Simulation summary

According to r2SCAN, Pd₃IrCa₂As₄ [P4̄m2] has a real relative permittivity (n² − k²) at 633 nm of -7.5 and an Im(ε) at 633 nm of 12.

At the r2SCAN level, Sn₄Ga₃PdBa₂ [P4̄m2] shows a real relative permittivity (n² − k²) at 633 nm of -1.4 and an Im(ε) at 633 nm of 19.

According to r2SCAN, Sn₂CuIr [P3̄m1] has a real relative permittivity (n² − k²) at 633 nm of -6.3 and an Im(ε) at 633 nm of 20.

According to r2SCAN, Al₃PdIr₂ [P4/mmm] has a real relative permittivity (n² − k²) at 633 nm of -4.2 and an Im(ε) at 633 nm of 11.

At the r2SCAN level, PtO₅P [C2/c] shows a real relative permittivity (n² − k²) at 633 nm of 4.1 and an Im(ε) at 633 nm of 1.1.

At the r2SCAN level, TaRu5 [P-62m] shows a real relative permittivity (n² − k²) at 633 nm of -11 and an Im(ε) at 633 nm of 46.

According to r2SCAN, AlZnHf₆ [P4/mmm] has a real relative permittivity (n² − k²) at 633 nm of -0.48 and an Im(ε) at 633 nm of 27.

At the r2SCAN level, Ta5GaSi2 [I4/mcm] shows a real relative permittivity (n² − k²) at 633 nm of 3.0 and an Im(ε) at 633 nm of 21.

According to r2SCAN, ZnGa4Al4 [I4/mmm] has a real relative permittivity (n² − k²) at 633 nm of -59 and an Im(ε) at 633 nm of 22.

According to r2SCAN, Mg₃La₂Sr [P4/mmm] has a real relative permittivity (n² − k²) at 633 nm of -5.6 and an Im(ε) at 633 nm of 15.

At the r2SCAN level, PdIr₂RuLa₆ [R3] shows a real relative permittivity (n² − k²) at 633 nm of 4.0 and an Im(ε) at 633 nm of 18.

According to r2SCAN, ZnRu₂Zr [P4/mmm] has a real relative permittivity (n² − k²) at 633 nm of 2.8 and an Im(ε) at 633 nm of 9.9.

At the r2SCAN level, SnInCa₂ [P2₁/m] shows a real relative permittivity (n² − k²) at 633 nm of 5.8 and an Im(ε) at 633 nm of 21.

According to r2SCAN, Zn₃Au₄Zr [R3̄m] has a real relative permittivity (n² − k²) at 633 nm of -7.4 and an Im(ε) at 633 nm of 14.

At the r2SCAN level, AuZn2Ga [P21/m] shows a real relative permittivity (n² − k²) at 633 nm of -14 and an Im(ε) at 633 nm of 27.

According to r2SCAN, Ca3Ga2Al4 [C2/m] has a real relative permittivity (n² − k²) at 633 nm of 1.2 and an Im(ε) at 633 nm of 25.